Computed values

We ran r2SCAN meta-GGA on a Rh-for-Ga substitution in IGZO (InGaZnO4) [#10] (Ga and Zn ordered in rows, charge +2, atom: Ga with 5 O at 1.86 to 2.42 Å, 3.2 Å from the defect) and found that its net Bader charge on Ga in the ground state is 1.91 e and its Bader charge difference Δq of Ga (defective minus pristine crystal) is -0.02 e.